amorphous InGaZnO4, O atom (bonded to 1 In, 1 Ga and 1 Zn at 1.85 to 2.10 Å), defect-free, quenched sample 2
functional: r2SCAN
remark: such values missed their lab check; a learned potential made the glass
quadrupole coupling C_Q of ¹⁷O: 4.87 MHz
field-gradient asymmetry η: 0.71